Computed values

We ran PBEsol on Cs2ZnI3Cl in Immm and found that its bulk elastic modulus is 14 GPa.

We ran HSE06 on Cu4PdSb in F-43m (at 8 GPa) and found that its V/N is 13.3 A^3/atom.

We ran r2SCAN on chalcopyrite TlCuTe2 and found that its wavenumber of the lowest-lying optical phonon at the Brillouin zone centre (negative if imaginary) is 37.95 1/cm.

When zinc-blende BP in F-43m (+1% uniaxial strain along [110]) is calculated with r2SCAN, the energy difference ΔE with respect to the unstrained lattice is 1.374 meV per atom and the uniaxial stress σ (positive in tension) is 3.917 GPa.

When YAlPAs in R3m is calculated with PBEsol, the m_e* is 1.37 m0.

We ran r²SCAN+rVV10 on TlGaTe2 (thallium gallium telluride) in P3m1 and found that its density is 6.578 g/cc, its mean distance to the closest neighbouring atom is 2.705 Å, its lattice parameter along the a axis is 4.222 Å, its c-axis lattice parameter is 17.31 Å and its mean distance d_avg of the 4 nearest atoms from the Tl site is 2.808 Å.

We ran r2SCAN on Cu2ZrGe in Fm-3m and found that its density is 8.065 g/cc, its mean distance to the closest neighbouring atom is 2.690 Å, its lattice parameter along the a axis is 6.211 Å and its mean distance d_avg of the 8 nearest atoms from the Ge site is 2.690 Å.

We ran HISS on Sc2ZnGeN4 in I-4 (+2.4% biaxial strain in the (110) plane) and found that its calculated energy band gap is 4.38 eV.

We ran PBEsol on CaO3 in Aea2 and found that its ΔE_f is -1.54 eV/atom.

When Al2SSe2 in C2/m is calculated with r²SCAN+D3(BJ), the V/N is 22.5 A^3/atom.

When VZrTaN3 in P-6 is calculated with RPA@r²SCAN, the ΔE_f is -1.15 eV/atom.

When Tl2AsF5 in I4mm is calculated with r2SCAN, the m_e* is 0.62 m0.